DFT results

ωB97X-D3(BJ) gives the gas-phase reaction CH3CH2OH + cyclo[OSiH2OSiH2] → CH3CH2OSiH2OSiH2OH (second reactant: a molecular model of a siloxane ring of two Si; surface modeled: silica) a d(H–O) of the broken bond in the product of 2.31 Å, a MBO(H···O) for the cleaved bond in the product of 0.03, an interatomic distance R(H-O) of the newly created bond in the product of 0.97 Å, a Mayer bond order of the new H-O bond in the product of 0.92, an interatomic distance R(Si-O) of the newly created bond in the product of 1.65 Å and a Mayer bond order of the new Si-O bond in the product of 1.11.